compound	symmetry	case	method	remark	result
AlInN3Sc	Cc, #9	-	HSEsol	-	theoretical E_g 3.4 eV
cubic perovskite AlBiO3	Pm-3m	-	PBE	doubtful	hole effective mass m_h* harmonically averaged over directions 1.258 m0
ScInN2	R-3m	-3% uniaxial strain along [0001]	PBEsol	-	ε(0) 40
MgZn7O8	C2/m	+0.5% biaxial strain in the (001) plane	PBEsol	-	maximum first-shell bond length around magnesium 2.119 Å; strain along the (001) plane normal -0.498 %